First-principles data

Q: What does rev-vdW-DF2 give for the band of the Hf-N stretch of N bonded to two C and Hf (mixed with the skeletal bend at N bonded to two C and Hf; symmetric N-C stretch of CH3 bonded to N; one mode per cell) at the reacting site before the step O-Hf(C5H5)(NMe2)(OH)* + H2O → O-Hf(C5H5)(OH)2* + HNMe2 (earlier: HfCp(NMe2)3 binds at O-H and loses NMe2 as HNMe2, then H2O replaces the grafted group's NMe2 with OH, releasing HNMe2) on low-cristobalite SiO2(101) (single-silanol coverage: 4.9 nm⁻²) (cell area 1.6 nm²)?
A: The bond length averaged over the stretching bonds is 2.052 angstrom.

Q: What does r2SCAN+rVV10 give for the band of the Al-O stretch of O bonded to Al and Hf (one mode per cell) at the reacting site after the step HfCl3* → HfCl2* + Cl* (earlier: HfCl4 dissociates at its bond to Cl) on bare (0001) surface of α-Al2O3 (cell area 1.4 nm²) (remark: other bonds also changed, which the equation doesn't show; the product may have lower forms)?
A: The bond length averaged over the stretching bonds is 1.750 angstrom and the Cartesian IFC between the bonded atoms in the bond direction is 16.3 eV/Å².

Q: What does PBEsol give for the band of the antisymmetric C-H stretch of CH2 bonded to C and N (mixed with the C-H stretch of CH3 bonded to N; one mode per cell) at the reacting site before the step N-Hf(NH2)(NEtMe)2* + NH3 → N-Hf(NH2)2(NEtMe)* + HNEtMe (earlier: Hf(NEtMe)4 binds at N-H and loses NEtMe as HNEtMe, then NH3 replaces the grafted group's NEtMe with NH2, releasing HNEtMe) on β-Si3N4(0001) with 6.0 NH2 and 6.0 NH per nm² (1.5 nm² cell)?
A: The bond length averaged over the stretching bonds is 1.118 angstrom.

Task: estimate the PBEsol result for the band of the antisymmetric Ge-H stretch of GeH3 bonded to Ge (mixed with the antisymmetric Ge-H stretch of GeH3 bonded to Si; 2 modes per cell) at the reacting site after the step Ge2H6(g) → GeH3* + GeH3* (at the two atoms of one dimer (bare Si and bare Ge)) on (2×1) Si(001) with H termination everywhere else (cell area 2.4 nm²) (remark: the product may have lower forms).
Answer: bond length averaged over the stretching bonds 1.536 angstrom

Task: estimate the PBEsol result for the band of the Si-H stretch of SiH bonded to Hf and two O (one mode per cell) at the reacting site after the step O-H* + SiH3(NSi2H6) → O-SiH3* + disilazane on hydroxylated monoclinic HfO2(-111), with 2.3 terminal OH and 2.3 bridging OH per nm² (1.3 nm² cell) (remark: the product may have lower forms).
Answer: bond length averaged over the stretching bonds 1.497 angstrom

Task: estimate the rev-vdW-DF2 result for the band of the symmetric N-C stretch of CH3 bonded to N (3 modes per cell) at the reacting site after the step O-H* + Hf(NMe2)4 → O-Hf(NMe2)3* + HNMe2 on OH/H-terminated Ge(100)-(2×1) (one of each per dimer, all OH on the same side of the dimer row) (cell area 1.3 nm²) (remark: the product may have lower forms).
Answer: bond length averaged over the stretching bonds 1.457 angstrom

Q: What does PBEsol give for the band of the antisymmetric Si-C stretch of CH3 bonded to Mo and Si (one mode per cell) at the reacting site after the step SiMe3(NMe2) → SiMe3* + NMe2* on bare Mo(110) (1.1 nm² cell) (remark: the product may have lower forms)?
A: The bond length averaged over the stretching bonds is 1.923 angstrom.

Task: estimate the PBEsol result for the band of the Ga-O stretch of OH bonded to Ga (mixed with the bend of OH bonded to two Zn; the lower in wavenumber of 2 such; 2 modes per cell) at the reacting site before the step O-H* + MoO2Cl2 → O-MoO2Cl* + HCl on a-InGaZnO4 (6.9 OH/nm²) (cell area 1.2 nm²) (remark: one small patch, and a learned potential made the glass).
Answer: bond length averaged over the stretching bonds 1.829 angstrom

Task: estimate the r2SCAN+rVV10 result for the band of the Ni-C stretch of C bonded to Ni and O (one mode per cell) at the reacting site after the step Ni(CO)4 → Ni(CO)3* + CO* on clean Ru(0001) surface (cell area 1.0 nm²) (remark: the product may have lower forms).
Answer: bond length averaged over the stretching bonds 1.758 angstrom and Cartesian IFC between the bonded atoms in the bond direction 11.7 eV/Å²

Task: estimate the r2SCAN+rVV10 result for the band of the antisymmetric Mo-F stretch of F bonded to Co and Mo (one mode per cell) at the reacting site after the step MoF6 → MoF5* + F* on clean Co(0001) surface (cell area 0.8 nm²) (remark: the product may have lower forms).
Answer: bond length averaged over the stretching bonds 1.940 angstrom and Cartesian IFC between the bonded atoms in the bond direction 14.6 eV/Å²

Q: What does PBEsol give for the band of the Mo-O stretch of O bonded to Mo and two W (mixed with the symmetric W-O stretch of O bonded to Mo and two W; one mode per cell) at the reacting site after the step MoO2Cl2 → MoO2Cl* + Cl* on clean W(110) surface (cell area 1.1 nm²) (remark: the product may have lower forms)?
A: The bond length averaged over the stretching bonds is 1.950 angstrom.